First-principles data

With ωB97X-D3(BJ), we obtain for gaseous CMe⁺ (singlet, cation of: methylcarbon) a central C partial charge (Hirshfeld) of 0.43 e and a Hirshfeld charge of the methyl ligand of 0.57 e.